- Co₂MoTi₃ in P4/mmm: r²SCAN calculated band gap 0.00 eV
- ordered RbNa₀.₅Li₀.₅S in P4̄m2: evGW@r²SCAN calculated band gap 5.23 eV
- CoFe₂Ge in C2/m: r²SCAN calculated band gap 0.00 eV
- Ag₂CuC₃N₃S₃ in Cm, +3.6% (001) biaxial strain: HSE12s calculated band gap 3.35 eV
- TiHf₂Te₆ in R3̄: HSE calculated band gap 0.00 eV
- Mn₅SbTe₂ in I4/mmm: SOGGA calculated band gap 0.00 eV
- PdBa₂Se in R3̄m: vdW-DF2 calculated band gap 1.06 eV
- CuInSTe in I212121: evGW0@r²SCAN calculated band gap 0.42 eV